Computed values

YB (space group P21/m)
functional: r2SCAN+D3(BJ)
density of states within about 0.4 eV of the Fermi level: 0.608 states/eV per atom

TiMo3S6Te2 (space group P3m1)
functional: DFT (PBEsol)
density of states within about 0.4 eV of the Fermi level: 0.188 states/eV per atom

hexagonal Hf5TiS6 (space group P-62m), biaxially strained by -1% in the (0001) plane
functional: DFT (PBEsol)
density of states within about 0.4 eV of the Fermi level: 0.155 states/eV per atom
energy relative to the unstrained cell: 2.740 meV/atom
mean in-plane stress, positive in tension: -2.622 GPa

monoclinic AuSn2Bi3 (space group Cc)
functional: r2SCAN+rVV10
density of states within about 0.4 eV of the Fermi level: 0.217 states/eV per atom

orthorhombic ordered W0.25Mo0.75 (space group Immm)
functional: r2SCAN-L
density of states within about 0.4 eV of the Fermi level: 0.597 states/eV per atom

hexagonal TiAg3 (space group P63/mmc)
functional: r2SCAN meta-GGA
density of states within about 0.4 eV of the Fermi level: 0.810 states/eV per atom
spin polarisation near the Fermi level: 37.33 %
largest spin moment on one atom: 1.248 μB

monoclinic ordered Zr0.5Ti0.5Te3 (space group Pm)
functional: optPBE-vdW
density of states within about 0.4 eV of the Fermi level: 0.350 states/eV per atom
energy of mixing from ZrTe3 and TiTe3 in the P21/m structure: 4.695 meV/atom

TiVTa2O8 (space group Imm2)
functional: r2SCAN+rVV10
density of states within about 0.4 eV of the Fermi level: 0.287 states/eV per atom
spin polarisation near the Fermi level: 87.82 %
largest spin moment on one atom: 1.935 μB
energy of mixing from TiTaO4 and VTaO4 in the I41md structure: -9.114 meV/atom

tetragonal KS8 (space group I-4m2)
functional: DFT-LDA
density of states within about 0.4 eV of the Fermi level: 0.380 states/eV per atom

orthorhombic SrCu2O3 (space group Pmmn), -1.5% [001] uniaxial strain
functional: optB88-vdW
density of states within about 0.4 eV of the Fermi level: 0.297 states/eV per atom

Sr3CaRh4Sn4 (space group I4mm)
functional: r2SCAN meta-GGA
density of states within about 0.4 eV of the Fermi level: 0.690 states/eV per atom
highest zone-centre vibration of the computed cell: 193.2 cm⁻¹
energy of mixing from SrRhSn and CaRhSn in the P4/nmm structure: 3.035 meV/atom

Rh3Au (space group Pm-3m)
functional: DFT (PBEsol)
density of states within about 0.4 eV of the Fermi level: 1.683 states/eV per atom
spin polarisation near the Fermi level: -2.24 %
shear modulus (Hill average): 98.58 GPa
Young's modulus (Hill average): 262.0 GPa
highest zone-centre vibration of the computed cell: 216.4 cm⁻¹
largest spin moment on one atom: 0.109 μB